We ran LDA on Al substituting for Sn in ZnSnSb2 [I-42d] (25% Al) and found that its lattice constant a is 6.174 Å, its c is 12.35 Å, its mean dopant–neighbour distance over the 4 closest atoms is 2.658 Å and its relative change in mean atomic volume is -2.680 %. We ran rVV10 on a neutral Zn antisite on the Cd site (site 3 of 3) in Cd3 Mg1 O6 Zn2 [P3m1, No. 156] (48-atom simulation cell) and found that its computed energy separation between the highest filled and lowest empty states is 0.031 eV. We ran PBEsol on TaNbAsP [Imm2] (remark: doubtful) and found that its average band velocity magnitude at EF is 3.162 10⁵ m/s. We ran r²SCAN on Ag4 Au1 Eu1 [Cmmm, No. 65] and found that its computed Eg is 0.0 eV.